Pd3Pt2Cu3 (space group Immm) | r2SCAN | ΔE_f: -0.10 eV atom⁻¹
NaAm(CO₃)₂ (space group Pmc2₁, No. 26) | r2SCAN | ΔE_f: -2.14 eV atom⁻¹
Y2Ni2Cu (space group C2/c) | r2SCAN | ΔE_f: -0.32 eV atom⁻¹
Ba₃SrBe₂O₆ (space group P3̄m1, No. 164) | r2SCAN | ΔE_f: -2.81 eV atom⁻¹
Sr₈IrAu₂ (space group C2/m, No. 12) | r²SCAN+rVV10 | ΔE_f: -0.31 eV atom⁻¹
La₂Ni₃InSn₄ (space group P4̄m2, No. 115) | r2SCAN | ΔE_f: -0.54 eV atom⁻¹
Pt8Zn (space group I4/mmm) | r2SCAN | ΔE_f: -0.18 eV atom⁻¹
Cs₄Pb₃Cl₁₀ (space group I4/mmm, No. 139) | r²SCAN+rVV10 | ΔE_f: -1.87 eV atom⁻¹